compound  space group  system  method  remark  result
HfGeO4  I41/a  N substituting for O, 1 in 16  PBE  -  M_tot per cell 1 μ_B; maximum site-projected spin moment 0.756 μ_B
CaGa2  -  slab model of the (10-10) surface, thickness ≈ 8 Å  PBEsol  -  lattice constant a 4.430 Å; lattice constant b 7.206 Å; average nearest-neighbor distance 2.812 Å; z_max − z_min of the atomic positions 6.633 Å
Ga5AlSiAs5  R3  dopants close together  PBE+D3(BJ)  doubtful: it includes the strain energy of another functional's geometry  pair interaction energy (negative = attractive) -0.152 eV
half-Heusler ScNiSb  -  neutral Sb vacancy, supercell size: 48 atoms, reference: pure elements  LDA  doubtful: it includes the strain energy of another functional's geometry  ΔE_f 5.43 eV